ωB97X-D3(BJ) predicts that the transition state for the protolysis reaction ZrF4 + HN(CH3)2 → Zr(N(CH3)2)F3 + HF in the gas phase (singlet path) has a length of the Zr-F bond being cleaved of 2.53 Å, a Mayer bond order of the scissile zirconium–fluorine bond of 0.16, a length of the H-N bond being cleaved of 2.66 Å, a Mayer bond order of the scissile hydrogen–nitrogen bond of 0.00, an incipient Zr–N bond distance of 2.02 Å and a MBO(Zr···N) for the bond being formed of 0.94.

ωB97X-D3(BJ) predicts that the ZrF3I + HI → ZrF2I2 + HF TS (protolysis, gas phase) (singlet path) has a length of the Zr-F bond being cleaved of 2.08 Å, a Mayer bond order of the scissile zirconium–fluorine bond of 0.55, a length of the H-I bond being cleaved of 1.79 Å, a Mayer bond order of the scissile hydrogen–iodine bond of 0.62, an incipient Zr–I bond distance of 2.99 Å and a MBO(Zr···I) for the bond being formed of 0.52.